Simulation summary

SOGGA run on VMo3S7Se in P3m1, on the lattice of TaMo3S7Se finished: net magnetic moment μ = 0.1 μB per atom
SOGGA run on cubic Au₃V in Pm3̄m, no. 221 finished: net magnetic moment μ = 0.8 μB per atom
HSE06 hybrid DFT run on hexagonal MnSr₃N₃ in P6₃/m, no. 176, (0001) plane strained biaxially by +1% finished: net magnetic moment μ = 0.3 μB per atom
MN15 run on trigonal NiBa₂F₆ in P3̄m1, no. 164 finished: net magnetic moment μ = 0.2 μB per atom
BEEF-vdW run on AlB2-type CrB2 in P6/mmm, +3% biaxial strain in the (0001) plane finished: net magnetic moment μ = 0.5 μB per atom
r2SCAN meta-GGA run on Fe3B in I-42m finished: net magnetic moment μ = 1.8 μB per atom
optPBE-vdW run on Mg2CuFeO3Se in P4/nmm finished: net magnetic moment μ = 0.4 μB per atom
r2SCAN meta-GGA run on monoclinic C₄H₁₄Br₂CoN₂O₆ in P2₁/c, no. 14 finished: net magnetic moment μ = 0.1 μB per atom